Calculated properties

[r2SCAN] cubic Mo₄GaS₈: lattice parameter a = 9.782 Å [lab value: a = 9.73 Å (single crystal, X-ray diffraction)]
[r2SCAN] MgZn5S5Se (space group P3m1), P substituting for Se, 1 in 4: lattice parameter a = 3.857 Å, c-axis lattice parameter = 19.06 Å, mean distance between the dopant and its 4 nearest neighbours = 2.317 Å, ΔV_atom/V_atom = -0.607 %
[r2SCAN] HfZr₂CN₂ (space group I4/mmm), silicon substitutional on carbon, 1 of 5 replaced: lattice parameter a = 3.287 Å, c-axis lattice parameter = 14.02 Å, mean distance between the dopant and its 6 nearest neighbours = 2.456 Å, ΔV_atom/V_atom = 3.283 %
[r2SCAN] Zr₆RhSb₂ (space group P31m): lattice parameter a = 7.874 Å, c-axis lattice parameter = 3.649 Å
[r2SCAN+D3(BJ)] Zr₂TaSe₆ (space group R3̄): lattice parameter a = 6.362 Å, c-axis lattice parameter = 18.59 Å, density = 6.399 g/cm3, avg. NN distance rNN = 2.622 Å, average distance d_avg from Zr to the 6 nearest atoms = 2.683 Å
[r2SCAN] L12 MnNi₃, platinum substitutional on nickel, 1 of 24 replaced: lattice parameter a = 3.567 Å, mean distance between the dopant and its 12 nearest neighbours = 2.568 Å, ΔV_atom/V_atom = 1.631 %
[r2SCAN] MnGa₂SbO₈ (space group Cmmm): lattice parameter a = 6.325 Å, unit cell dimension b = 6.462 Å, c-axis lattice parameter = 5.985 Å
[r2SCAN] ordered Cd₀.₈Zn₀.₂Te (space group I4̄m2): lattice parameter a = 4.569 Å, c-axis lattice parameter = 32.44 Å
[PBEsol] La₅Ru₂Ga (space group Fmmm), calcium substitutional on lanthanum (site 1 of 3), 1 of 20 replaced: lattice parameter a = 11.03 Å, unit cell dimension b = 11.04 Å, c-axis lattice parameter = 13.75 Å, mean distance between the dopant and its 4 nearest neighbours = 3.107 Å, ΔV_atom/V_atom = 0.020 %
[r2SCAN] Ru₃Rh (space group P6̄m2), cobalt substitutional on rhodium (site 2 of 2), dopant: Co, 11.1%: lattice parameter a = 2.702 Å, c-axis lattice parameter = 25.59 Å, mean distance between the dopant and its 12 nearest neighbours = 2.652 Å, ΔV_atom/V_atom = -0.497 %
[r2SCAN] RbScTl₂I₆ (space group R3), lead substitutional on thallium (site 1 of 2), 1 of 6 replaced: lattice parameter a = 8.407 Å, c-axis lattice parameter = 22.46 Å, mean distance between the dopant and its 6 nearest neighbours = 3.272 Å, ΔV_atom/V_atom = -1.909 %
[r2SCAN] pyrite-type SnO₂, iridium substitutional on tin, 1 of 8 replaced: lattice parameter a = 5.090 Å, mean distance between the dopant and its 6 nearest neighbours = 2.030 Å, ΔV_atom/V_atom = -1.127 %
[r2SCAN] GaAl3P4 (space group Pmm2): lattice parameter a = 3.866 Å, unit cell dimension b = 7.732 Å, c-axis lattice parameter = 5.466 Å
[PBEsol] NiAu₂ (space group C2/m): lattice parameter a = 9.361 Å, unit cell dimension b = 2.828 Å, c-axis lattice parameter = 7.297 Å, density = 16.94 g/cm3, avg. NN distance rNN = 2.560 Å, lattice parameter β (conventional cell) = 113.2 deg
[r2SCAN] CaSc₂O₄ (space group Cmcm), indium substitutional on calcium, 1 of 6 replaced: lattice parameter a = 3.096 Å, unit cell dimension b = 10.26 Å, c-axis lattice parameter = 10.35 Å, mean distance between the dopant and its 6 nearest neighbours = 2.281 Å, ΔV_atom/V_atom = -0.799 %
[r2SCAN] CsYCdBr₆ (space group P312): lattice parameter a = 7.225 Å, c-axis lattice parameter = 8.183 Å